crystal, system, functional, remark, result
bare W(110), "reaction AlMe3 → AlMe2* + Me* (AlMe3 = trimethylaluminium) at a full inhibitor layer of butanethiol (bound by BuSH → C4H9S* + ½ H2; 6.1 per nm²), less one molecule per cell,, 1.48 nm² cell", r2SCAN+rVV10, "not checked against measurements; the inhibitors move aside, over an unknown barrier; the reference layer relaxed to a lower form", energy change of reaction from isolated reactants to adsorbed products -1.30 eV
"methylated amorphous SiO2 (a model of SiOCH), with 2.8 Si-CH3 and 1.4 OH per nm², carrying the product of O-H* + CoCp2 → O-Co(C5H5)* + CpH", "reaction Co(C5H5)* + H2 → CoH* + CpH, 1.45 nm² cell", rev-vdW-DF2//r2SCAN+rVV10, not checked against measurements; one patch of a glass that a learned potential made; the precursor's own reaction is doubtful; the slab may have a lower form, "energy change of reaction from isolated reactants to adsorbed products -0.12 eV; overall reaction energy, separated reactants to separated products 2.04 eV; desorption energy of the gaseous by-product 2.16 eV"
dimerized Ge(100)-(2×1) surface saturated with one H atom per dimer atom, "reaction Ge-H* + SiCl4 → Ge-SiCl3* + HCl, A = 1.28 nm² per cell", ωB97M-V//r2SCAN+rVV10, not checked against measurements, "energy change of reaction from isolated reactants to adsorbed products 0.04 eV; overall reaction energy, separated reactants to separated products 0.22 eV; desorption energy of the gaseous by-product 0.18 eV"
a-Si3N4 with an areal density of 4.3 per nm² for NH2 and 4.3 per nm² for NH, "reaction [C4H10O3Si]H* + MoCl5 → [C4H10O3Si]MoCl4* + HCl at a full inhibitor layer of butyltrihydroxysilane (bound by Si(nBu)(OH)3 + NH2* → SiC4H11O3* + NH3; 3.4 per nm²), A = 1.16 nm² per cell", rev-vdW-DF2//r2SCAN+rVV10, not checked against measurements; its edge-sharing tetrahedra may be unusually reactive; one patch of a glass that a learned potential made; the slab has a lower form, "energy change of reaction from isolated reactants to adsorbed products 0.16 eV; overall reaction energy, separated reactants to separated products 0.20 eV"
OH-terminated amorphous Al2O3 (7.2 OH nm⁻²), "reaction GaCl3 → GaCl2* + Cl* at a full inhibitor layer of aniline (bound by aniline + OH* → C6H6N* + H2O; 4.5 per nm²), A = 1.11 nm² per cell", ωB97M-V//r2SCAN+rVV10, not checked against measurements; in the adsorbed product the ligand only bridges to the surface; one patch of a glass that a learned potential made; the slab has a lower form, energy change of reaction from isolated reactants to adsorbed products -0.32 eV
wurtzite CoO(0001) with 5.7 bridging OH per nm² (a model of native cobalt oxide), "reaction Ru(tmm)(CO)3 → C7H5O3Ru* + H* (by C-H scission, and then H2O leaves to the gas; Ru(tmm)(CO)3 = tricarbonyl(trimethylenemethane)ruthenium) at a full inhibitor layer of 3-hexyne (bound by hexyne + H* → C6H11*; 2.8 per nm²), less one molecule per cell,, A = 1.40 nm² per cell", optB88-vdW//r2SCAN+rVV10, not checked against measurements; this method nearly closes the oxide's gap, "energy change of reaction from isolated reactants to adsorbed products -0.08 eV; overall reaction energy, separated reactants to separated products 0.68 eV"
clean Co(0001) surface, "reaction Hf(MeCp)2Me2 → C14H19Hf* + H* (by C-H scission; Hf(MeCp)2Me2 = dimethylbis(methylcyclopentadienyl)hafnium), A = 1.47 nm² per cell", rev-vdW-DF2//r2SCAN+rVV10, not checked against measurements, "reaction energy before product desorption, relative to the separated reactants, with the surface annealed -1.54 eV"
bare WC(0001) with an outermost W layer, "reaction Mo(CO)6 → MoC4O4* + CO* + CO*, A = 0.88 nm² per cell", rev-vdW-DF2//r2SCAN+rVV10, not checked against measurements; other bonds change too, "reaction energy before product desorption, relative to the separated reactants, with the surface annealed -5.09 eV"
distorted bare cubic TaN(100) surface, "reaction Ru(dmbd)(CO)3 → RuC9H10O3* (in which its C bonds to the surface's N; Ru(dmbd)(CO)3 = tricarbonyl(2,3-dimethylbutadiene)ruthenium), A = 1.54 nm² per cell", optB88-vdW//r2SCAN+rVV10, not checked against measurements; a structure isn't fully relaxed; its electronic state is in doubt; the ideal slab's distortion is peculiar to this cell, energy change of reaction from isolated reactants to adsorbed products -2.48 eV
"clean (010) surface of orthorhombic NiSi (Pnma, b < a and b < c)", "reaction C5H14NSi* → CH2* + C4H12NSi* at a full inhibitor layer of (dimethylamino)trimethylsilane (bound by SiMe3(NMe2) → SiC5H14N* + ½ H2; 0.9 per nm²), A = 1.13 nm² per cell", r2SCAN+rVV10, this method missed its lab check on layers' densities and losses; the products may lie far above their lowest places; the slab has a lower form, reaction energy to the adsorbed products 1.13 eV
amorphous HfO2 with a surface F density of 6.7 nm⁻², "reaction MoOCl4 → MoOCl3* + Cl* (with one of the surface's O pulled off it and onto the Mo in the product's settled form), A = 1.19 nm² per cell", rev-vdW-DF2//r2SCAN+rVV10, not checked against measurements; one patch of a glass that a learned potential made; the slab has a lower form, "reaction energy before product desorption, relative to the separated reactants, with the surface annealed -1.53 eV"
"Si0.5Ge0.5(100), with OH on each dimer's Si and H on its Ge, on alternate sides of the row", "reaction MoO2Cl2 → MoOCl2(H)* + O* (in which the surface's Si-Ge bond parts, with what it took from the surface in brackets, with further changes of bonds), 1.22 nm² cell", HSE06-D3(BJ)//r2SCAN+rVV10, not checked against measurements; one random arrangement of the alloy; other bonds change too, energy change of reaction from isolated reactants to adsorbed products -1.96 eV
"amorphous MoO3 with an OH density of 4.1 nm⁻², as a model of native Mo oxide", "reaction Mo(MeCp)(CO)2(NO) → Mo(CO)2(NO)* + MeCp* (Mo(MeCp)(CO)2(NO) = dicarbonyl(methylcyclopentadienyl)(nitrosyl)molybdenum), A = 1.46 nm² per cell", r2SCAN+rVV10, not checked against measurements; a structure isn't fully relaxed; one patch of a glass that a learned potential made; other bonds change too, energy change of reaction from isolated reactants to adsorbed products -0.82 eV
(111) face of TiN with a complete NH adlayer in the bulk-continuation nitrogen sites, "reaction N-H* + Hf(NEtMe)4 → N-Hf(NEtMe)3* + HNEtMe (Hf(NEtMe)4 = tetrakis(ethylmethylamido)hafnium), A = 1.47 nm² per cell", r2SCAN+rVV10, not checked against measurements, "overall reaction energy, separated reactants to separated products -1.56 eV"
"Si(110), with one H on each top Si atom", "reaction Si-H* + Hf(NEtMe)4 → Si-Hf(NEtMe)3* + HNEtMe (Hf(NEtMe)4 = tetrakis(ethylmethylamido)hafnium), 1.25 nm² cell", optB88-vdW//r2SCAN+rVV10, not checked against measurements; crowded by its periodic images, "overall reaction energy, separated reactants to separated products -0.27 eV"
"bare CoSi2(111), ending in a Si-Co-Si trilayer", "reaction Mo(CO)6 → Mo(CO)5* + CO*, 1.10 nm² cell", rev-vdW-DF2//r2SCAN+rVV10, not checked against measurements; other bonds change too, "reaction energy before product desorption, relative to the separated reactants, with the surface annealed -1.26 eV"